Simulation summary

* hydroxylated α-cristobalite SiO2(101) (4.9 OH/nm², single silanols), etch step (*O)SiF3 + H2(g) → *OH + SiHF3(g) (H2 breaking the last Si-O back bond; once the site has reacted with 2 HF), 1.63 nm² surface cell: r2SCAN+rVV10 (remark: not checked against measurements) adsorption energy before reaction (negative if bound) -0.06 eV, reaction energy (from the separated reactants to the separated products) 1.21 eV, reaction energy (from the separated reactants to the adsorbed products, before desorption) 0.95 eV, desorption energy of the gaseous product 0.25 eV
* ordered Hf0.5Zr0.5O2 [P-1], Ga substituting for Zr (GaZr), atomically ordered alloy: r2SCAN with HSE06 band edges + a polaron self-interaction correction (remark: a charge may not be stable; this method missed its lab check on levels) zero phonon line (electron capture at charge 0) 4.33 eV, relaxation energy (electron capture at charge 0) 1.24 eV, mean phonon energy (electron capture at charge 0) 47 meV, lower bound on the Huang Rhys factor (electron capture at charge 0) 26.1, classical barrier to nonradiative capture (electron capture at charge 0) 1.94 eV, emission width at 300 K (electron capture at charge 0) 0.67 eV
* H2SO4-promoted aqueous-phase hydrolysis of the Si-O linkage in the Si(OH)F2-OSiH3 cluster representing SiO2, 3 extra explicit H2O, [preassociated etchant] = 1 M, associative mechanism: B3LYP-D4/C-PCM (remark: this method missed its lab check) Gibbs energy rise at 25 °C (between the two points that set ωB97M-V's barrier) 48.5 kJ/mol
* adsorbed CH3NH2 on Al-terminated θ-CuAl2(001): detailed balance with unit sticking on rev-vdW-DF2 (remark: this method missed its lab check on binding energies) log10 of the desorption rate constant in s⁻¹ (200 °C) 5.5, log10 of the desorption rate constant in s⁻¹ (300 °C) 7.4, log10 of the desorption rate constant in s⁻¹ (400 °C) 8.7
* F2 adsorbed at the fluorinated (-111) face of monoclinic HfO2, 18.3 F per square nanometre, coverage 0.76 × 10¹⁴ cm⁻², molecular state: HSE06-D3//r2SCAN+rVV10 (remark: not checked against measurements; the surface is metastable, as it has a lower form; at best metastable, as a reacted form is lower in r2SCAN+rVV10) adsorption energy (negative if bound) -0.09 eV
* amorphous indium-zinc oxide (1:3 In:Zn), Zn atom (bonded to 4 O; to 5 O without the defect; 2.59 Å from the defect) at interstitial H (charge +1; as a hydroxyl; nearest metals Zn at 2.5 Å, Zn at 2.5 Å, Zn at 2.6 Å, Zn at 2.6 Å and Zn at 2.6 Å): LAK on r2SCAN geometries (remark: such values missed their lab check; a learned potential made the glass; includes a lasting rearrangement of the glass) quadrupole coupling C_Q of ⁶⁷Zn -16.2 MHz
* reaction Ti(CH3)2Cp2* → Ti(cyclo[CCHCHCHCH])(CH3)2(Cp)* + H* on Si-terminated C54-TiSi2(111) precovered with 17.6 Ti per nm², surface cell area 1.82 nm²: r2SCAN+rVV10//rev-vdW-DF2 (remark: the same calculation in rev-vdW-DF2 missed its lab check on clean surfaces' barriers; the program warned about an electronic state; it may split as it lands; may include the slab's own magnetism; the barrier may be too low, as DFT didn't follow the whole path) activation barrier from the adsorbed reactant 0.05 eV
* wurtzite ZnO alloyed with Mg at 66.7% of the cation sites, (0001) film, -1% biaxial strain, one Mg32Zn16O48 SQS: r2SCAN meta-GGA (remark: not checked against measurements) lattice constant a 3.230 Å, lattice constant c 5.179 Å
* cubic Sc2O3 [Ia-3], Mg on Sc's site, on the 24d site with 6 O neighbours at a mean 2.12 Å, with the pure elements as reservoirs: r2SCAN with HSE06 band edges (remark: not checked against measurements) formation energy with Fermi level in mid gap 3.22 eV, most stable charge with Fermi level in mid gap -1 e
* fluorinated β-Ga2O3(010), with 11.6 F per nm², top Ga atom (originally bonded to 3 F and 2 O) carrying 2 H (the surface has 2 F fewer), 1.37 nm² cell: r2SCAN+rVV10 (remark: a state may be metastable; the surface is metastable, as it has a lower form) Bader charge of the Ga atom 1.53 e, total Bader charge of the ligands -0.72 e, outward displacement of the Ga atom 0.02 Å, length of the Ga atom's shortest bond to the surface 1.87 Å, number of the Ga atom's remaining bonds to the surface 2
* TiN(111) with 1 ML O on the next N sites, H on 1/3 of the O, and adsorbed MoOCl4, coverage 1.08 × 10¹⁴ cm⁻², molecular state: vdW-DF2 (remark: an idealized termination; a bond of the surface opens) shortest bond from adsorbate O to surface Ti 1.95 Å
* InGaZnO4 [P2/m], N–N defect pair (NO–NO), Ga and Zn ordered in rows, charge +3, spin 1/2, on the O site with 2 Ga and 2 Zn at a mean 1.99 Å and the O site with 1 Ga and 3 In at a mean 2.15 Å, about Cs symmetry, nucleus: O with 2 Ga at 1.83 to 1.89 Å and 2 Zn at 2.12 to 2.13 Å, 4.02 Å from the atom with the most spin: PBEsol on HSE06 geometries isotropic ¹⁷O hyperfine coupling a -3.40 MHz, axial ¹⁷O hyperfine coupling b (A∥ = a + 2b) -3.24 MHz, quadrupole coupling eQVzz/h of ¹⁷O -2.65 MHz, net spin on the atom (in its Voronoi cell) 0.018 electrons